{"compound": "TaPd2P2", "space_group": "P-3m1", "system": "on the lattice of ZrPd2P2", "method": "HSE06", "density of states N(E) averaged over approximately EF ± 0.2 eV [states/eV per atom]": 0.384}
{"compound": "PtRu3", "space_group": "Pm-3m", "method": "TPSS", "density of states N(E) averaged over approximately EF ± 0.2 eV [states/eV per atom]": 1.016, "⟨vF⟩ [10⁵ m/s]": 6.031}
{"compound": "hexagonal ZrTiBSe", "space_group": "P-6m2, #187", "system": "on the lattice of ZrTiCSe", "method": "LAK", "density of states N(E) averaged over approximately EF ± 0.2 eV [states/eV per atom]": 0.447}
{"compound": "delafossite PdCoO2", "space_group": "R-3m, #166", "system": "+1.6% biaxial strain in the (10-10) plane, other dimensions held", "method": "OFR2", "density of states N(E) averaged over approximately EF ± 0.2 eV [states/eV per atom]": 0.177, "⟨vF⟩ [10⁵ m/s]": 4.876}